When the gas-phase reaction IrHF5 → IrF4 + HF is calculated with r2SCAN-D4//PBE0-D3(BJ) (remark: not checked against measurements; a lower saddle may have been missed), the enthalpy of activation at 298 K (one step) is 89.7 kJ mol⁻¹.
We ran ωB97M-V//PBE0-D3(BJ) on the gas-phase reaction Zr(tBu)(OMe)3 → ZrH(OMe)3 + Me2C=CH2 (remark: not checked against measurements) and found that its enthalpy of activation at 298 K (one step) is 137.0 kJ mol⁻¹, its single-step barrier height in Gibbs free energy at 298 K and 1 bar is 139 kJ mol⁻¹, its single-step barrier height in Gibbs free energy at 500 K and 1 bar is 139 kJ mol⁻¹ and its single-step barrier height in Gibbs free energy at 700 K and 1 bar is 139 kJ mol⁻¹.